Computed values

low-density amorphous InGaZnO₄ (4.75 g/cm³), O atom (bonded to 2 Ga and 1 Zn; 3.94 Å from the defect) at interstitial H (charge +1; as a hydroxyl; nearest metals Ga at 2.3 Å, Ga at 2.6 Å, In at 2.7 Å, Ga at 2.9 Å and Ga at 3.1 Å) by HSE06 on r2SCAN geometries (remark: such values missed their lab check; a learned potential made the glass; includes a lasting rearrangement of the glass) -> C_Q(¹⁷O) 4.95 MHz